We ran r²SCAN on CaCu8Sn3 [P3m1, trigonal] and found that its mean Bader basin volume (Ca) is 12.2 Å³, its mean Bader basin volume (Cu) is 13.8 Å³ and its mean Bader basin volume (Sn) is 21.0 Å³.

We ran r²SCAN on Co2RuZnN [P4/mmm] and found that its net magnetic moment is 0.0 μB/atom.

When La2Li3NpSe6 [C2/m, monoclinic] is calculated with r2SCAN+rVV10, the electron density of states mass is 1.2 m_e, the effective density of conduction states at 300 K is 3.3e+19 per cm³, the distance to the next conduction band of its spin is 0.37 eV, the hole mass is 7.2 m_e, the hole density of states mass is 5.1 m_e and the effective density of valence states at 300 K is 2.9e+20 per cm³.

We ran r²SCAN on AmO6PtSr2 [P21/c, monoclinic] and found that its other spins edge below the valence band top is 0.47 eV and its other spins edge above the conduction band bottom is 1.58 eV.

We ran r²SCAN on Ag9Sc3Zn2 [Immm, orthorhombic] and found that its absorption of a small sphere in water (400 to 700 nm) is 24 μm²/μm³ and its absorption of a small sphere in water (700 to 1350 nm) is 4.3 μm²/μm³.

We ran r²SCAN on HfP5Sc4 [Immm, orthorhombic] and found that its permittivity at 633 nm (ε1) is 9.7 and its permittivity at 633 nm (ε2) is 11.

We ran r2SCAN+rVV10 on CaCd2Cl6 [R3] and found that its hole mass (in the ab plane) is 8.5 m_e and its hole mass (along c) is 4.1 m_e.

When C6H5FN2O2 [P21/c] is calculated with HSE06, the calculated least direct gap is 3.53 eV and the calculated band gap with spin-orbit coupling is 3.53 eV.

We ran r2SCAN+rVV10 on Na4NpSe5 [I4/m] and found that its field gradient Vzz (Na) is 0.61 ×10²¹ V/m², its field gradient's asymmetry (Na) is 0.05, its quadrupole coupling size (Na) is 1.54 MHz and its highest NQR line (Na) is 0.769 MHz.

We ran HSE06 on Tl2S [P31m] and found that its calculated least direct gap is 1.60 eV, its calculated band gap with spin-orbit coupling is 1.22 eV and its calculated least direct gap with spin-orbit coupling is 1.45 eV. Measurements on Tl2S (R-3) find a band gap of 1.2 eV.

When K3O9Pu2Sc [P-3m1, trigonal] is calculated with r²SCAN, the formation energy is -2.7 eV/atom.

We ran r²SCAN on Ga5LaZn2 [Immm, orthorhombic] and found that its electrons per atom (filled shells, Ga 4s) is 1.2, its band centre from the Fermi level (filled shells, Ga 4s) is -6.45 eV, its electrons per atom (filled shells, Ga 4p) is 2.3 and its band centre from the Fermi level (filled shells, Ga 4p) is -4.03 eV.